DFT results

PBE gives a (110) film of gallium(III) antimonide (GaSb) (approximately 11 Å thick, with P on the outermost Sb sites) a mean nearest-neighbor separation of 2.533 Å, a thickness excluding van der Waals radii of 8.523 Å and a nearest-neighbor distance between a substituted site and the rest of the film of 2.384 Å. PBE predicts that a (001) slab of baddeleyite (zirconium oxide) (8.0 Å thin film) has a mean nearest-neighbor separation of 2.005 Å, a film thickness measured between the outermost atomic centers of 7.302 Å and a shortest interatomic distance of 1.977 Å.